Q: What does DFT (r2SCAN) give for Co diffusion along the coincidence interface of Cu(111) with C-terminated 3C-SiC(-1-1-1) (near-coincidence 13:9 cell, rotated through 13.9°, SiC layer under -1.4% and -1.4% in-plane strain) (remark: this method missed its lab check; an idealized interface)?
A: The energy of substitutional Co relative to the lowest-energy Co configuration there is 0.00 eV and the energy of substitutional Co paired with an Cu-site vacancy, relative to the lowest-energy Co state there is 0.58 eV.

Q: What does RPBE give for cobalt migration along a Σ5 [001](310) symmetric tilt grain boundary of bcc-Nb (remark: the same calculation in r2SCAN missed its lab check; metastable, as the host can rebuild around the defect)?
A: The energy of substitutional Co relative to the lowest-energy Co configuration there is 0.31 eV and the ΔE<sub>int</sub> for Co (interstitial or interstitialcy, relative to the most stable Co state there) is 0.00 eV.